Simulation summary

Q: What does HSE06 give for the (Mn_{Ga} + P_{N}) complex in hexagonal gallium(III) nitride (lowest formation energy configuration for each q) (remark: not checked against measurements)?
A: The lowest principal value of the defect elastic dipole, q = +2, Fermi energy at the valence-band maximum (expansion positive) is 11.4 eV, the intermediate principal value of the elastic dipole tensor (positive = expansive) for charge state +2, Fermi level at the VBM is 18.1 eV and the P1 in the +2 charge state for EF = Ev (elastic dipole principal values ordered P1 ≥ P2 ≥ P3, positive for dilatation of the crystal) is 18.1 eV.

Task: estimate the DD-r²SCAN result for the (P_{Si} + V_{Si}) complex in 4H-silicon carbide (lowest formation energy configuration for each q) (remark: not checked against measurements).
Answer: lowest principal value of the defect elastic dipole, q = -1, Fermi energy at the valence-band maximum (expansion positive) -1.6 eV, intermediate principal value of the elastic dipole tensor (positive = expansive) for charge state -1, Fermi level at the VBM -0.7 eV and P1 in the -1 charge state for EF = Ev (elastic dipole principal values ordered P1 ≥ P2 ≥ P3, positive for dilatation of the crystal) 4.9 eV

Task: estimate the HSE06 result for the (Ge_{Al} + V_{Al}) complex in α-aluminium oxide (lowest formation energy configuration for each q) (remark: not checked against measurements).
Answer: lowest principal value of the defect elastic dipole, q = -2, Fermi energy at the valence-band maximum (expansion positive) 2.0 eV, intermediate principal value of the elastic dipole tensor (positive = expansive) for charge state -2, Fermi level at the VBM 11.6 eV and P1 in the -2 charge state for EF = Ev (elastic dipole principal values ordered P1 ≥ P2 ≥ P3, positive for dilatation of the crystal) 11.6 eV

Task: estimate the DD-r²SCAN result for the (Ba_{Hf} + H_{i}) complex in monoclinic hafnium dioxide (lowest formation energy configuration for each q) (remark: not checked against measurements).
Answer: lowest principal value of the defect elastic dipole, q = -1, Fermi energy at the valence-band maximum (expansion positive) 17.4 eV, intermediate principal value of the elastic dipole tensor (positive = expansive) for charge state -1, Fermi level at the VBM 31.4 eV and P1 in the -1 charge state for EF = Ev (elastic dipole principal values ordered P1 ≥ P2 ≥ P3, positive for dilatation of the crystal) 35.9 eV

Q: What does r²SCAN give for the (Sr_{Zr} + V_{O}) complex in monoclinic zirconium oxide [P21/c, no. 14] (lowest formation energy configuration for each q) (remark: not checked against measurements)?
A: The lowest eigenvalue of the elastic dipole tensor in charge state 0 (positive for lattice expansion) is 6.9 eV, the middle principal value of the elastic dipole tensor Pij at q = 0 (positive = expands the crystal) is 9.8 eV and the largest principal value of the elastic dipole tensor in charge state 0 (positive for lattice expansion) is 14.8 eV.

Q: What does HSE06 give for the (C_{Si} + S_{O}) complex in alpha-quartz silicon dioxide (lowest formation energy configuration for each q) (remark: not checked against measurements)?
A: The lowest eigenvalue of the elastic dipole tensor in charge state 0 (positive for lattice expansion) is -8.1 eV, the middle principal value of the elastic dipole tensor Pij at q = 0 (positive = expands the crystal) is -3.6 eV and the largest principal value of the elastic dipole tensor in charge state 0 (positive for lattice expansion) is 3.5 eV.

Task: estimate the r²SCAN result for the (Ge_{Al} + Zn_{Al}) complex in wurtzite aluminum nitride (lowest formation energy configuration for each q) (remark: not checked against measurements).
Answer: lowest eigenvalue of the elastic dipole tensor in charge state 0 (positive for lattice expansion) 4.6 eV, middle principal value of the elastic dipole tensor Pij at q = 0 (positive = expands the crystal) 5.1 eV and largest principal value of the elastic dipole tensor in charge state 0 (positive for lattice expansion) 6.3 eV